Calculated properties

According to DFT-PBEsol, Sr4P2ClBr (space group P2/m) (remark: doubtful) has a directionally averaged hole effective mass (harmonic mean) of 0.724 m_e.
According to DFT-r2SCAN, orthorhombic Cd4HgS3Se2 (space group Imm2, orthorhombic) has a directionally averaged hole effective mass (harmonic mean) of 0.254 m_e.
According to DFT-HSE06, Hg2Cd2Se3Te (space group Pm) (remark: doubtful: the gap is so narrow that the bands may be inverted) has a directionally averaged hole effective mass (harmonic mean) of 0.093 m_e.
At the SCAN+rVV10 level, rhombohedral Br2Pb2S (space group R-3m, rhombohedral) shows a directionally averaged hole effective mass (harmonic mean) of 0.470 m_e.
According to DFT-PBEsol, cubic InLiPtZr (space group F-43m, cubic) has a directionally averaged hole effective mass (harmonic mean) of 0.739 m_e, a polycrystalline shear modulus in the Voigt-Reuss-Hill approximation of 70.25 GPa, a VRH Young's modulus of 179.4 GPa, a stiffness matrix element C11 of 189.0 GPa and a stiffness matrix element C12 of 106.4 GPa.
At the SCAN level, tetragonal Al3AsP2 (space group P-4m2, tetragonal) shows a directionally averaged hole effective mass (harmonic mean) of 0.371 m_e.
According to DFT-r2SCAN, tetragonal CdMg2O4Zn (space group P-4m2, tetragonal) has a directionally averaged hole effective mass (harmonic mean) of 0.864 m_e.
According to DFT-r2SCAN, monoclinic Ag3Ga2InO6 (space group C2/m, monoclinic) (remark: doubtful) has a directionally averaged hole effective mass (harmonic mean) of 0.743 m_e.